ωB97M-V/SMD//B3LYP-D4 with no outer waters gives aqueous [Rh(OH)4(H2O)2]⁻ (octahedral, singlet) a Rh IAO atomic charge of 1.33 e, an average IAO charge per hydroxide ligand of -0.65 e, an IAO charge per coordinated H2O (avg.) of 0.14 e and an IAO charge on the most positive H of 0.428 e.